Calculated properties

At the DFT (r2SCAN) level, BaPd2Ga2 (C2/c, No. 15) (remark: metallic, and in good metals electrons carry most of the heat) shows a Pugh's ratio B/G of 3.68, a v_l of 3.54 km/s, a sound velocity v_T (shear mode) of 1.58 km/s, a mean sound velocity v_m of 1.78 km/s, a Debye characteristic temperature of 189 K and a minimum lattice thermal conductivity κ_min of 0.47 W/m·K.
According to r²SCAN+rVV10, La2SbP (R-3m) (remark: metallic, and in good metals electrons carry most of the heat) has a Pugh's ratio B/G of 1.70, a v_l of 4.53 km/s, a sound velocity v_T (shear mode) of 2.60 km/s, a mean sound velocity v_m of 2.89 km/s, a Debye characteristic temperature of 274 K and a minimum lattice thermal conductivity κ_min of 0.55 W/m·K.